{"formula": "α-cristobalite SiO2(101) surface with 2.4 OSi(CH3)3 and 2.4 OH groups per nm²", "case": "surface O atom (bonded to 2 Si; 2.7 Å below the surface's top heavy atom; one of 4 alike)", "xc": "PBEsol ΔSCF on r2SCAN+rVV10 geometries", "remark": "its lab check passed, but had no case like this; one of several forms of this termination", "O 1s binding energy (referenced to the vacuum level, calibrated to one measured line) [eV]": 536.72, "ΔEB(O 1s) relative to the substrate line [eV]": -0.50}